Simulation summary

vacant N site near the boundary between Si₃N₄ and GaN(11̄00) (in the GaN, 0.5 Å away from interface 2, site bonded to 3 gallium and 1 silicon atoms) was studied in TASK (remark: one site in one model; shallow levels aren't counted; includes a wider rearrangement of the stack), where its q(EF = E_VBM), GaN equals 3 e and its most stable defect charge when the Fermi energy is at the bottom of the GaN conduction band equals -1 e. vacant N site near the boundary between Al₂SiO₅ and GaN(0001) (d = 4.1 Å from interface 1 into GaN, (0001) Ga-face of GaN abutting Al₂SiO₅, NN: 4 Ga) was studied in HISS (remark: one site in one model; shallow levels aren't counted), where its q(EF = E_VBM), GaN equals 3 e and its most stable defect charge when the Fermi energy is at the bottom of the GaN conduction band equals -1 e.